Computed values

ordered CuIn0.5Ga0.5O2 [P-3m1], gallium-site zinc (ZnGa), 1-in-4 replacement; PET-MAD-S 1.6 (machine-learned potential); substitution energy E_sub 1.1 eV
LiCr3O8 [Pnnm], Mg substituting for Li, 1 in 4; PBEsol (remark: not the ground state); substitution energy E_sub -1.2 eV
Zr6AlSn [Pm-3], Ge substituting for Al, 1 in 4; r2SCAN; substitution energy E_sub -0.4 eV
sulphotsumoite (Bi3Te2S), sulfur-site oxygen (OS), 1-in-6 replacement; r2SCAN+D3(BJ); substitution energy E_sub -0.4 eV